Computed values

| Compound | Case | Theory | Remark | Result |
|---|---|---|---|---|
| AlN(0001), with NH2 on three in four of the top Al atoms and NH3 on the rest, carrying the product of N-H* + RuCp2 → N-Ru(C5H5)* + CpH | H2 adsorbed, 1.00 nm² cell | transition-state theory on rev-vdW-DF2//r²SCAN+rVV10 | not checked against measurements; the polar slab has an unscreened field; the reference surface relaxed to a lower form | lg(k_des/s⁻¹), molecular desorption, T = 150 °C 12.8; lg(k_des/s⁻¹), molecular desorption, T = 250 °C 12.7; lg(k_des/s⁻¹), molecular desorption, T = 350 °C 12.7; lg(k_des/s⁻¹), molecular desorption, T = 450 °C 12.6 |
| bare W(110) | (cyclopentadienyl)tris(dimethylamido)hafnium adsorbed on a full inhibitor layer of butanethiol (bound by BuSH → C4H9S* + ½ H2; 6.1 per nm²), less one molecule per cell,, 1.48 nm² cell | transition-state theory on optB88-vdW//r²SCAN+rVV10 | not checked against measurements; the reference layer relaxed to a lower form; with estimated vibrations | lg(k_des/s⁻¹), molecular desorption, T = 150 °C 10.5; lg(k_des/s⁻¹), molecular desorption, T = 250 °C 12.1 |